Simulation summary

the reaction C2H2* → 2 CH* on Ir(100)
functional: rev-vdW-DF2
C-C distance in the transition state (breaking bond): 2.02 Å
magnitude of the transition state's imaginary frequency (rigid slab): 512 cm-1
net Bader charge on the adsorbate in the transition state: -0.48 e
zero-point correction to the forward barrier: -0.08 eV

dissociation step *CHCCCC → *CHCCC + *C on the (110) facet of RuAl terminated by both Al and Ru
functional: rev-vdW-DF2
C-C distance in the transition state (breaking bond): 1.96 Å
magnitude of the transition state's imaginary frequency (rigid slab): 446 cm-1
net Bader charge on the adsorbate in the transition state: -2.40 e
zero-point correction to the forward barrier: -0.05 eV